Simulation summary

BaOs2O6 [Fm-3m, no. 225] by r2SCAN linear response, mean field => mean-field Néel temperature by linear response 1006 K
BiCuO3 [R3c, no. 161] by r2SCAN linear response, mean field => mean-field Néel temperature by linear response 782 K
MnCl2 (manganese dichloride) [P42/mnm, no. 136], transition: Néel by r2SCAN linear response, mean field => mean-field Néel temperature by linear response 190 K
MnSiN2 (manganese silicon nitride) [Pna21, no. 33], transition: Néel by r2SCAN linear response, mean field => mean-field Néel temperature by linear response 892 K
KCoO2 [I-42d], transition: Néel by r2SCAN linear response => mean-field Néel temperature by linear response 1213 K, Curie-Weiss temperature by linear response -1137 K, magnon bandwidth by linear response 189 meV, magnon speed by linear response 56.8 km/s
K2CoPdF6 [P4/m], transition: Néel by PBE linear response, mean field => mean-field Néel temperature by linear response 700 K
Ba3Re2O7 [I4/mmm, no. 139], transition: Néel by PBE linear response, mean field => mean-field Néel temperature by linear response 1183 K
Sr2CoSbO6 [P-1], transition: Néel by PBE+U linear response, mean field => mean-field Néel temperature by linear response 133 K
trirutile LiFe2F6 [P42nm, no. 102] by r2SCAN linear response, mean field => mean-field Néel temperature by linear response 296 K